ordered AgIn₀.₅Ga₀.₅Te₂ (102) [I4̄] was studied in r2SCAN+rVV10, where its surface formation energy equals 0.43 J/m^2.
Ta6Mo5Mn [Immm] was studied in r²SCAN, where its K0 equals 196 GPa.
Zn₂Ir₃Si (100) [Cmmm] was studied in r²SCAN, where its surface formation energy equals 1.98 J/m^2.
Al₁₂FeMn [Amm2] was studied in r2SCAN+DMFT at 600 K with a fixed double counting, paramagnetic, where its DMFT-calculated electronic gap of the paramagnet equals 0.0 eV, its DFT+DMFT mass enhancement factor equals 1.13, its electronic specific heat coefficient γ per formula unit from dynamical mean-field theory equals 10.1 mJ/(mol K²), its largest instantaneous local magnetic moment along one axis from DMFT equals 1.83 μ_B and its largest long-lived local moment of the paramagnet along a single axis from dynamical mean-field theory equals 0.18 μ_B.